Calculated properties

[ωB97M-V/SMD//B3LYP-D4 with 12 explicit outer waters plus a DLPNO-CCSD(T) correction found without them] protolytic equilibrium [MoOF₃(OH)(H₂O)] ⇌ [MoO₂F₃(H₂O)]⁻ + H⁺ in aqueous medium (remark: the same calculation in ωB97M-V/SMD missed its lab check; the method's mean absolute error on like measurements is 1.9 log units; a species often fell apart among outer waters): pKa value at 25 °C = -12.3
[LC-ωPBE-D3(BJ)/SMD//B3LYP-D4 with no outer waters and a literature proton hydration energy] aqueous equilibrium [RuF5(H2O)]²⁻ ⇌ [RuF5(OH)]³⁻ + H⁺ (remark: the same calculation in ωB97M-V/SMD missed its lab check; the method's mean absolute error on like measurements is 4.1 log units): pKa value at 25 °C = 16.0
[r²SCAN-D4/SMD//B3LYP-D4 with no outer waters and a literature proton hydration energy] the aqueous equilibrium [Ga(C3H4N2)(H2O)5]³⁺ ⇌ [Ga(C3H4N2)(OH)(H2O)4]²⁺ + H⁺, ligand, in any protonation state: imidazole (remark: the same calculation in ωB97M-V/SMD missed its lab check; the method's mean absolute error on like measurements is 4.0 log units): pKa value at 25 °C = -2.7
[PBE0-D3(BJ)/SMD//B3LYP-D4 with 12 explicit outer waters] reaction [Ni(NH₃)₃(H₂O)₃]²⁺ ⇌ [Ni(NH₃)₃(OH)(H₂O)₂]⁺ + H⁺ in aqueous solution (remark: the same calculation in ωB97M-V/SMD missed its lab check; the method's mean absolute error on like measurements is 2.2 log units): pKa value at 25 °C = 8.1
[r²SCAN-D4/SMD//B3LYP-D4 with no outer waters and a literature proton hydration energy] the aqueous equilibrium C7H5O3⁻ ⇌ C7H4O3²⁻ + H⁺, ligand, in any protonation state: salicylate (remark: the same calculation in ωB97M-V/SMD missed its lab check; the method's mean absolute error on like measurements is 3.4 log units): pKa value at 25 °C = 22.1
[ωB97M-V/SMD//B3LYP-D4 with 12 explicit outer waters plus a DLPNO-CCSD(T) correction found without them] solution-phase equilibrium [Pd(NO₃)(H₂O)₃]⁺ ⇄ [Pd(NO₃)(OH)(H₂O)₂] + H⁺ (solvent: water), ligand, in any protonation state: nitrate (remark: the same calculation in ωB97M-V/SMD missed its lab check; the method's mean absolute error on like measurements is 1.9 log units): pKa value at 25 °C = 4.6
[LC-ωPBE-D3(BJ)/SMD//B3LYP-D4 with no outer waters and a literature proton hydration energy] loss of H⁺ from C₃H₄N₂ to give C₃H₃N₂⁻ in water, ligand, in any protonation state: imidazole (remark: the same calculation in ωB97M-V/SMD missed its lab check; the method's mean absolute error on like measurements is 3.8 log units): pKa value at 25 °C = 20.5
[DLPNO-CCSD(T)/CBS//B3LYP-D4 plus ωB97M-V/SMD solvation with no outer waters and a literature proton hydration energy] reaction [Cd(C₃H₄N₂)(H₂O)₅]²⁺ ⇌ [Cd(C₃H₄N₂)(OH)(H₂O)₄]⁺ + H⁺ in aqueous solution, ligand, in any protonation state: imidazole (remark: the same calculation in ωB97M-V/SMD missed its lab check; the method's mean absolute error on like measurements is 4.4 log units): pKa value at 25 °C = 11.3
[ωB97M-V/C-PCM//B3LYP-D4 with no outer waters and a literature proton hydration energy] dissociation of [WO₂F₂(OH)(H₂O)]⁻ into [WO₂F₂(OH)₂]²⁻ and H⁺ in water (remark: the same calculation in ωB97M-V/SMD missed its lab check): pKa value at 25 °C = 10.7
[LC-ωPBE-D3(BJ)/SMD//B3LYP-D4 with no outer waters and a literature proton hydration energy] protolytic equilibrium [NbOCl₂(OH)(H₂O)₂] ⇌ [NbOCl₂(OH)₂(H₂O)]⁻ + H⁺ in aqueous medium (remark: the same calculation in ωB97M-V/SMD missed its lab check; the method's mean absolute error on like measurements is 4.1 log units): pKa value at 25 °C = 2.5
[ωB97M-V/SMD//B3LYP-D4 with 12 explicit outer waters] the aqueous equilibrium [Ru(OH)2(H2O)4]⁺ ⇌ [Ru(OH)3(H2O)3] + H⁺ (remark: this method missed its lab check; the method's mean absolute error on like measurements is 1.6 log units): pKa value at 25 °C = 8.9, standard Gibbs free energy of reaction at 25 °C = 50.6 kJ/mol
[PBE0-D3(BJ)/SMD//B3LYP-D4 with 12 explicit outer waters] H⁺ release from [Fe(C₃H₄N₂)(H₂O)₅]³⁺ to form [Fe(C₃H₄N₂)(OH)(H₂O)₄]²⁺ in aqueous solution, ligand, in any protonation state: imidazole (remark: the same calculation in ωB97M-V/SMD missed its lab check; the method's mean absolute error on like measurements is 2.2 log units; a structure keeps a stray imaginary mode): pKa value at 25 °C = 0.8
[r²SCAN-D4/SMD//B3LYP-D4 with no outer waters and a literature proton hydration energy] reaction [Zn(NH₂OH)(H₂O)₅]²⁺ ⇌ [Zn(NH₂OH)(OH)(H₂O)₄]⁺ + H⁺ in aqueous solution, ligand, in any protonation state: hydroxylamine (remark: the same calculation in ωB97M-V/SMD missed its lab check; the method's mean absolute error on like measurements is 4.0 log units; a structure keeps a stray imaginary mode): pKa value at 25 °C = 6.1
[ωB97M-V/SMD//B3LYP-D4 with 12 explicit outer waters plus a DLPNO-CCSD(T) correction found without them] acid dissociation [Al(OH)₃(H₂O)₂] ⇌ [Al(OH)₄]⁻ + H₂O + H⁺ in aqueous solution (remark: the same calculation in ωB97M-V/SMD missed its lab check; the method's mean absolute error on like measurements is 1.9 log units): pKa value at 25 °C = 5.7
[DLPNO-CCSD(T)/CBS//B3LYP-D4 plus ωB97M-V/SMD solvation with no outer waters and a literature proton hydration energy] aqueous equilibrium [MoO2(HPO4)(OH)(H2O)2]⁻ ⇌ [MoO2(PO4)(OH)(H2O)]²⁻ + H2O + H⁺, ligand, in any protonation state: phosphate (remark: the same calculation in ωB97M-V/SMD missed its lab check; the method's mean absolute error on like measurements is 4.4 log units): pKa value at 25 °C = 5.9
[PBE0-D3(BJ)/SMD//B3LYP-D4 with 12 explicit outer waters] reaction [InF(H₂O)₅]²⁺ ⇌ [InF(OH)(H₂O)₄]⁺ + H⁺ in aqueous solution (remark: the same calculation in ωB97M-V/SMD missed its lab check; the method's mean absolute error on like measurements is 2.2 log units): pKa value at 25 °C = 3.2